{"compound": "AgSb2Se3Br", "space_group": "#11", "method": "r2SCAN meta-GGA", "calculated E_g (direct) [eV]": 1.02}
{"compound": "caesium diuranate (Cs2U2O7)", "space_group": "#12", "method": "HSE06 hybrid DFT", "calculated E_g (direct) [eV]": 3.52}